Calculated properties

With r2SCAN+rVV10, we obtain for Pb2In3PaTe6 (C2/m) a number of 6d electrons per protactinium atom in filled states of 2.9, a number of 5f electrons per protactinium atom in filled states of 1.7, an occupied Pa 5f band center relative to the valence band maximum of -1.35 eV, a number of 5s electrons per tellurium atom in filled states of 1.7, an occupied Te 5s band center relative to the valence band maximum of -11.17 eV and a number of 5p electrons per tellurium atom in filled states of 4.3.